r²SCAN run on interstitial B at the coincidence interface of Al3Sc(111) with O-terminated α-quartz SiO2(0001), most stable site, one solute atom per 0.87 nm², matched at 3:4 surface cells, rotated by 30°, SiO2 strained by 1.7% and 1.7% (remark: an idealized interface, with no sites tried inside the SiO2; the partner has distorted; a lower structure may exist) finished: shortest B-Al distance from the solute = 2.16 angstrom, shortest B-Sc distance from the solute = 2.72 angstrom, QTAIM charge of the B solute = -3.45 e, V_Vor(B solute) = 12.7 Å³